Calculations on P2/c Lu2WO6(001) on Cc Cu2SnS3(010) with r²SCAN+rVV10 yield a work of separation of 1.35 J/m², a shortest distance across of 1.97 Å and an interface dipole of -0.77 eV.
With r²SCAN+rVV10, we obtain for P213 CoSi(100) on Fm-3m ScSb(100) a work of separation of 1.68 J/m², a shortest distance across of 2.33 Å and a contact potential of 0.32 eV.
With r²SCAN+rVV10, we obtain for the Pd₃Te₂(010) [Cmcm]/HfSiS(001) [P4/nmm] interface a work of separation of 0.85 J/m², a shortest distance across of 2.33 Å and a contact potential of -0.01 eV.
Calculations on the MgS(100) [Fm3̄m]/GeTe(100) [Fm3̄m] interface with r²SCAN+rVV10 yield a work of separation of 0.36 J/m², a shortest distance across of 3.16 Å and an interface dipole of -0.27 eV.
With r²SCAN+rVV10, we obtain for the AlSb(100) [F4̄3m]/InGaAs₂(100) [P4̄m2] [zincblende (110)] interface a work of separation of 1.33 J/m², a shortest distance across of 2.39 Å and an interface dipole of 0.68 eV.
With r²SCAN+rVV10, we obtain for the CuAl₂(101) [I4/mcm]/MoTe₂(001) [P2₁/m] interface a work of separation of 0.63 J/m², a shortest distance across of 2.64 Å and a contact potential of -0.04 eV.
Calculations on the Ni₃Sn₄(201̄) [C2/m]/HfSiO₄(100) [I4₁/amd] interface with r²SCAN+rVV10 (remark: this method failed a lab check: work of separation) yield a work of separation of 0.61 J/m².
Calculations on P63/mmc WB2(0001) on Cmcm KCuO2(110) with r²SCAN+rVV10 (remark: this method failed a lab check: work of separation) yield a work of separation of 5.25 J/m².
With r²SCAN+rVV10, we obtain for the ScAlN₂(110) [Pmc2₁] [wurtzite (10-10)]/NaLuS₂(0001) [R3̄m] interface a work of separation of 0.86 J/m², a shortest distance across of 2.25 Å and an interface dipole of 1.16 eV.
With r²SCAN+rVV10, we obtain for the Ti(101̄1) [P6₃/mmc]/LaAlO₃(110) [Pm3̄m] interface (remark: this method failed a lab check: work of separation) a work of separation of 2.61 J/m².
With r²SCAN+rVV10, we obtain for R3m MoS2(0001) on Cmc21 SrBi2Ta2O9(110) a work of separation of 0.33 J/m², a shortest distance across of 2.81 Å and an interface dipole of -0.11 eV.
With r²SCAN+rVV10, we obtain for the PbTiO₃(100) [Pm3̄m]/GaSe(0001) [P6₃/mmc] interface a work of separation of 0.33 J/m², a shortest distance across of 3.15 Å and an interface dipole of 0.12 eV.
Calculations on the TaSi₂(0001) [P6₄22]/Ni₃Ge(111) [Pm3̄m] interface with r²SCAN+rVV10 yield a work of separation of 4.85 J/m², a shortest distance across of 2.29 Å and a contact potential of -0.71 eV.
Calculations on the Ti₂AlN(0001) [P6₃/mmc]/TaO₂(100) [P4₂/mnm] interface with r²SCAN+rVV10 yield a work of separation of 4.52 J/m², a shortest distance across of 2.12 Å and a contact potential of 0.63 eV.
With r²SCAN+rVV10, we obtain for an Os(0001)/TaN-terminated TaN(101̄1) (tungsten carbide structure) stack a work of separation of 3.98 J/m², a work of adhesion (at most twice the metal's surface energy) of 3.98 J/m², a contact angle of 85 degrees and a spacing of 2.13 Å.
Calculations on an Au(001)/MgWO₄(1̄11) (wolframite structure) stack with r²SCAN+rVV10 (remark: this method failed a lab check: a work of adhesion's change between two substrates) yield a work of separation of 0.55 J/m², a work of adhesion (at most twice the metal's surface energy) of 0.55 J/m² and a contact angle of 127 degrees.
Calculations on P4/mmm CoPt(101) on Pmmn Cu3Al(100) with r²SCAN+rVV10 yield a work of separation of 3.97 J/m², a shortest distance across of 2.55 Å and a contact potential of 0.33 eV.
With r²SCAN+rVV10, we obtain for the MgTiO₃(011̄2) [R3̄]/Bi₂MoO₆(120) [Pca2₁] interface a work of separation of 1.04 J/m², a shortest distance across of 1.89 Å and an interface dipole of -0.29 eV.
Calculations on R-3m NiCl2(0001) on P-3c1 Mg4Ta2O9(0001) with r²SCAN+rVV10 yield a work of separation of 0.34 J/m², a shortest distance across of 2.75 Å and an interface dipole of -0.24 eV.
With r²SCAN+rVV10, we obtain for the Ta₂O₅(100) [C2/c]/AlAs(110) [F4̄3m] interface a work of separation of 0.94 J/m², a shortest distance across of 1.73 Å and an interface dipole of -0.55 eV.
Calculations on the TmIn₃(100) [Pm3̄m]/In₂O₃(100) [Ia3̄] interface with r²SCAN+rVV10 (remark: this method failed a lab check: work of separation) yield a work of separation of 2.76 J/m².
With r²SCAN+rVV10, we obtain for the MoS₂(0001) [R3m]/K₃P(0001) [P6₃/mmc] interface a work of separation of 0.54 J/m², a shortest distance across of 3.19 Å and an interface dipole of 2.76 eV.
Calculations on a Pb(001)/TiB(210) (FeB structure) stack with r²SCAN+rVV10 yield a work of separation of 1.70 J/m², a work of adhesion (at most twice the metal's surface energy) of 0.93 J/m², a contact angle of 0 degrees and a spacing of 2.10 Å.
With r²SCAN+rVV10, we obtain for the TaAs(001) [I4₁md]/RuIn₃(001) [P4₂/mnm] interface (remark: this method failed a lab check: work of separation) a work of separation of 1.05 J/m².